DFT results

r2SCAN+rVV10 gives a Cl atom (bonded to 2 F, and to O of the surface) of intact adsorbed ClF3 on hydroxylated anatase TiO2(001) surface (4.7 terminal OH/nm²) (adsorbed at an areal density of 0.78/nm²) (remark: the real surface's full reconstruction is left out; partly dissociated, with a bond stretched by over 18%) a shortest bond length Cl-F of 1.74 Å, a longest bond length Cl-F of 1.79 Å, a bond length Cl-O (to the surface) of 1.77 Å and a height above the adsorbate-free surface's top heavy atom of 0.6 Å.